{"compound": "CuNi2Sb", "space_group": "Fm-3m", "method": "HSE12s+SOC", "calculated electronic band gap [eV]": 0.00}
{"compound": "(010)-oriented AcLaS4 surface", "space_group": "Cm", "system": "t_film = 5.2 Å", "method": "HSE06 hybrid DFT", "calculated electronic band gap [eV]": 3.50}